Crystal, Symmetry, Case, Theory, Remark, Result
Cd5Hg2S6Se, Imm2, +1% uniaxial strain along [100], hybrid DFT (HSE06), -, cell length a 4.238 Å; lattice constant b 4.198 Å; lattice constant c 41.20 Å; calculated density 5.595 g/cm^3; mean nearest-neighbour distance 2.564 Å; shortest Se–neighbor distance in the first coordination shell 2.641 Å
CsLiSnBr2Cl4, C2, -, hybrid DFT (HSE06), -, mean atomic volume 35 Å3/atom
W-Cr compound W3Cr5, P4/mmm, on the lattice of V3Cr5, WC, -, D(E) averaged from about 0.2 eV below to about 0.2 eV above EF 0.589 states/eV per atom
Ti-Ta-Cr-Mo compound Ti4Ta4CrMo, P-1, -, optB88-vdW, -, D(E) averaged from about 0.2 eV below to about 0.2 eV above EF 1.263 states/eV per atom
NbS4Te2W2, Cm, at 4.5 GPa, r2SCAN+D3(BJ), -, mean atomic volume 19 Å3/atom
V3Cu2, I4/mmm, -, DFT (r2SCAN), -, lowest Γ-point phonon frequency excluding acoustic modes (imaginary reported as negative) 147.9 cm^-1
GeSi4C5, I-4, -, DFT (PBEsol), doubtful, effective mass of electrons 0.29 m_0
ordered GaTe0.75Se0.25, P3m1, at 3 GPa, PET-OMat-S+D3(BJ) (machine-learned potential), -, mean atomic volume 26 Å3/atom
Ti5Si (titanium silicide), R32, -, rMS-RPBEl, -, D(E) averaged from about 0.2 eV below to about 0.2 eV above EF 0.867 states/eV per atom
YGa4AlN6 (yttrium gallium aluminum nitride), P3m1, -, DFT (PBEsol), -, static εr 12
ZrPbO4, I41md, -, DFT (PBEsol), -, bulk modulus B0 171 GPa
CuI2Li4N, Immm, -, hybrid DFT (HSE06), -, lowest Γ-point phonon frequency excluding acoustic modes (imaginary reported as negative) 55.08 cm^-1
RbScO2 (rubidium scandium oxide), P4/nmm, at 3 GPa, r2SCAN+D3(BJ), -, enthalpy relative to the P63/mmc phase 86.80 meV atom⁻¹
zirconium trisulphide, P21/m, +2.25% uniaxial strain along [100], GFN1-xTB (tight binding), doubtful: it relaxed to a cell whose proportions differ from the given one's by over 8%, mean atomic volume 19 Å3/atom
HgZn4Te5, R3m, -, DFT (r2SCAN), without LO-TO splitting, top zone-centre optical mode 195 cm^-1
RuPt5, C2/m, -, DFT (r2SCAN), -, computed band gap Eg 0.0 eV
Al4As2PSb, R3m, -, PET-MAD-S 1.6 (machine-learned potential), -, formation energy per atom -0.5 eV atom⁻¹
Zn2HgAsI3, Pm, +1.6% biaxial strain in the (010) plane, hybrid DFT (HSE06), -, computed band gap Eg 1.6 eV
Ga2NSb, Pmc21, -2.4% uniaxial strain along [100], DFT (r2SCAN), without LO-TO splitting, top zone-centre optical mode 555 cm^-1
BInPSb, R3m, -, PBEsol+D3, -, hole conductivity effective mass (directional harmonic mean) 0.148 m_0
La-Ta-Ir compound LaTa2Ir2, I4/mmm, -, DFT (PBEsol), -, second-order elastic constant C33 219.2 GPa; second-order elastic constant C44 52.40 GPa; direction-averaged ωp 4.535 eV; intraband plasma energy for polarisation parallel to the basal plane 4.910 eV; unscreened plasma frequency along c 3.671 eV; direction-averaged ρλ 12.38 10⁻¹⁶ Ω m²
CN2Ti6Zr3, C2/m, "+2.4% biaxial strain in the (001) plane, other dimensions held", DFT (r2SCAN), -, computed band gap Eg 0.0 eV
HgPb3Sn2Te6, C2/m, -, hybrid DFT (HSE06), doubtful: it includes the strain energy of another functional's geometry, formation energy per atom -0.3 eV atom⁻¹
Hf4N (hafnium nitride), Cmmm, -, DFT (PBEsol), -, formation energy per atom -0.8 eV atom⁻¹
Hf-Ru-Ni compound Hf2RuNi, P4/mmm, -, DFT (r2SCAN), -, formation energy per atom -0.6 eV atom⁻¹
In4GaP4Sb, R3m, -, DFT (r2SCAN), without LO-TO splitting, top zone-centre optical mode 349 cm^-1
CaBiTe3 (calcium bismuth telluride), C2/m, -, DFT (r2SCAN), without LO-TO splitting, top zone-centre optical mode 164 cm^-1
SnZrCl6, R-3, -, SOGGA, -, G_Hill 10.00 GPa; polycrystalline Young's modulus (Hill) 24.66 GPa; second-order elastic constant C11 27.05 GPa; second-order elastic constant C12 4.72 GPa; second-order elastic constant C13 11.76 GPa
AlB2-type magnesium diboride, P6/mmm, -, hybrid DFT (HSE06), -, D(E) averaged from about 0.4 eV below to about 0.4 eV above EF 0.180 states/eV per atom
Pb3Se2SnTe2, R3m, -, DFT (PBEsol), without LO-TO splitting, top zone-centre optical mode 144 cm^-1
Mn-Co-Cd-In compound MnCo4Cd2In, Pmmm, on the lattice of MnCo4Al2In, DFT (PBEsol), without LO-TO splitting, top zone-centre optical mode 340 cm^-1
Cu2SnSb, R3m, -, HISS, -, computed band gap Eg 0.0 eV